Simulation summary

ilmenite-type KO3Sb(11-20) slab, 10.8 Å thick by PBE => electron affinity 3.99 eV
PdIr3Co12 (space group P-6m2) by r2SCAN (remark: doubtful: it includes the strain energy of another functional's geometry) => energy of mixing from IrCo3 and PdCo3 in the P-6m2 structure 17.85 meV/atom
Al9Pt2(0 0 1) slab (space group P21/c, No. 14), 4.4 Å thick by PBEsol => work function 4.39 eV
CHfNZr (space group R3m, No. 160) by r2SCAN => density of states within about 0.2 eV of the Fermi level 0.235 states/eV per atom, mean Fermi velocity 8.800 10⁵ m/s
AlCu3In2O6 (space group C2/m, No. 12) by MACE-MPA-0 (machine-learned potential) => lowest optical phonon at the zone centre (negative if imaginary) 73.77 cm⁻¹
ordered Ta0.5Nb0.5Al3 (space group C2/m, No. 12), neutral Nb-on-Al antisite defect (NbAl) (next to 8 Al, 1 Nb and 3 Ta), calculated in a cell of 24 atoms by LDA => density of states within about 0.4 eV of the Fermi level 0.331 states/eV per atom
Sb2SnTe4 (space group R-3m, No. 166), two-dimensional structure, 2L by r2SCAN+rVV10 => hole mass (harmonic mean over directions) 0.527 m_e
ordered Mg0.5Zn0.5Te(11-20) slab (space group R3m, No. 160), 6.6 Å thick by r2SCAN => mean distance to the nearest neighbour 2.643 Å, distance between the film's outermost nuclei 4.887 Å, shortest distance between two atoms 2.580 Å
ordered Si0.5Sn0.5(1 0 0) slab (space group Ama2, No. 40), 4.2 Å film with H-terminated surfaces by WC => electron affinity 3.00 eV
ordered Hg0.5Zn0.5S(11-20) slab (space group P3m1, No. 156), 7.9 Å thick by PBEsol => ionization energy 5.94 eV
ZrTi3N4 (space group C2/m), (010) surface, 6.1 Å film by PBE => mean distance to the nearest neighbour 2.016 Å, distance between the film's outermost nuclei 4.625 Å, shortest distance between two atoms 1.934 Å
TaRuO4 (space group Cmmm) by LDA => lattice constant a 6.430 Å, lattice constant b 6.538 Å, lattice constant c 3.091 Å, density 8.843 g/cm³, mean distance to the nearest neighbour 1.984 Å, shortest distance between two atoms 1.974 Å